Crystal	Space group	Functional	Result
monoclinic Br₆Pb₄S	Cm, #8	r²SCAN+rVV10	Pb 6s electron count per atom (filled states) 2.0; mean energy of the filled lead 6s states measured from the valence band edge -6.69 eV; Pb 6p electron count per atom (filled states) 1.4; S 3p electron count per atom (filled states) 4.7; mean energy of the filled sulfur 3p states measured from the valence band edge -1.04 eV; Br 4p electron count per atom (filled states) 5.4
tetragonal ordered NaGa₀.₅Al₀.₅S₂	I4̄, #82	DFT-r2SCAN	ΔHf -1.28 eV/atom